Simulation summary

crystal, space group, system, functional, maximum spin magnetic moment on a single atom [Bohr magnetons]
TiMnS4, "P2/m, No. 10", "nanosheet, 1L", r2SCAN+rVV10, 3.039